DFT results

a free-standing (-101) film of 8 cation layers cut from monoclinic (P21/c) ZrO2, with 1 NH3 taken up on each face per 35 Å² cell / one-shot HSE06 on r²SCAN+rVV10 orbitals and geometries (remark: not checked against measurements; sensitive to the arrangement of H) / change in ionisation energy from the bare film (from the bulk band edge, mean of both faces) -1.06 eV